Q: What does PET-OMat-S (machine-learned potential) give for Co3Fe (P63/mmc, No. 194)?
A: The G_Hill is 71.81 GPa, the modulus of elasticity (Hill average) is 184.2 GPa, the C11 is 268.0 GPa, the C12 is 129.4 GPa, the C13 is 58.74 GPa and the C33 is 254.1 GPa.